Simulation summary

MGGAC run on rhombohedral Al5In2P2As5 (R3m) finished: computed widest gap in the density of states around EF = 1.648 eV, computed HOMO-LUMO energy gap ΔEHL = 1.648 eV
DFT-HSE06 run on monoclinic Zn2Hg2S3Se (Cm), neutral Se antisite on the Hg site (next to 4 S), 32-atom cell finished: computed widest gap in the density of states around EF = 1.185 eV, computed HOMO-LUMO energy gap ΔEHL = 1.185 eV
DFT-HSE06 run on monoclinic NbLaBa2O6 (C2/m), In-on-Nb substitution, 1 in 4 (remark: doubtful: a hybrid seldom loses a moment, so this one has probably kept a false state from its start) finished: computed widest gap in the density of states around EF = 4.217 eV, computed HOMO-LUMO energy gap ΔEHL = 0.000 eV, net spin magnetization integrated over the cell = 0.000 Bohr magnetons, largest single-site spin moment (m_max) = 0.000 Bohr magnetons
vdW-DF run on monoclinic Zn3Cd2Se2Te3 (Cm) finished: computed widest gap in the density of states around EF = 1.010 eV, computed HOMO-LUMO energy gap ΔEHL = 1.010 eV
DFT-HSE06 run on Mg2GeO4 (Imma), Ti substituting for Ge, 1 in 4 finished: computed widest gap in the density of states around EF = 4.656 eV, computed HOMO-LUMO energy gap ΔEHL = 4.656 eV [observed: Mg2GeO4 (spinel, Fd-3m): optical gap = 5.1 eV (film, spectroscopic ellipsometry)]
LDA+U run on orthorhombic MgSiN2 (Pna21), Mn substituting for Mg, 1 in 8 finished: computed widest gap in the density of states around EF = 3.387 eV, computed HOMO-LUMO energy gap ΔEHL = 3.387 eV [observed: undoped MgSiN2 (Pna21): band gap = 5.6 eV (X-ray emission and absorption)]
DFT-HSE06 run on double perovskite Sr2AlTaO6 (Fm-3m), Ga substituting for Al, 1 in 4 finished: computed widest gap in the density of states around EF = 5.295 eV, computed HOMO-LUMO energy gap ΔEHL = 5.295 eV
TPSSh run on chalcopyrite CdSiAs2 (I-42d), Se-on-Si substitution, 1 in 10 finished: computed widest gap in the density of states around EF = 1.031 eV, computed HOMO-LUMO energy gap ΔEHL = 1.031 eV [observed: undoped CdSiAs2 (chalcopyrite, I-42d): band gap = 1.55 eV (298 K, direct)]
DFT-HSE06 run on monoclinic Zn3HgMgTe5 (Cm), neutral Mg antisite on the Zn site (site 3 of 3), 30-atom cell finished: computed widest gap in the density of states around EF = 1.428 eV, computed HOMO-LUMO energy gap ΔEHL = 1.428 eV
DFT-HSE06 run on rhombohedral RhInSr3O6 (R-3c), Ni-on-Rh substitution, 1 in 4 finished: computed widest gap in the density of states around EF = 2.076 eV, computed HOMO-LUMO energy gap ΔEHL = 1.273 eV, net spin magnetization integrated over the cell = 1 Bohr magnetons, largest single-site spin moment (m_max) = 0.957 Bohr magnetons
HISS run on orthorhombic PtCa2O4 (Cmmm), neutral vacant Ca site, 28-atom cell finished: computed widest gap in the density of states around EF = 2.137 eV, computed HOMO-LUMO energy gap ΔEHL = 0.832 eV, net spin magnetization integrated over the cell = 2 Bohr magnetons, largest single-site spin moment (m_max) = 0.448 Bohr magnetons
DFT-HSE06 run on tetragonal Cu2Sr2SSeF2 (P4mm), Mg-on-Cu substitution, 1 in 8 finished: computed widest gap in the density of states around EF = 2.283 eV, computed HOMO-LUMO energy gap ΔEHL = 0.000 eV